DFT results

* EtSH adsorbed on amorphous Si3N4 with 4.3 F and 4.3 NH per nm², coverage 0.86 per nm², intact: r²SCAN+rVV10 (remark: one small patch, and a learned potential made the glass; the surface is metastable, as it has a lower form) closest H···S hydrogen-bonding contact, surface N-H as donor 2.56 Å
* SiO₂(101) (α-cristobalite, 4.9 single silanols/nm²), band of the C-O stretch of CO bonded to Ru (the lower in wavenumber of 2 such; one mode per cell) at the reacting site before the step O-Ru(C5H5)(CO)2* + H2O → O-Ru(OH)(CO)2* + CpH (earlier: RuCpEt(CO)2 binds at O-H and loses Et as C2H6), A_cell = 1.6 nm²: PBEsol (remark: such values missed their lab check in r2SCAN+rVV10) ω_harm 1995 cm^-1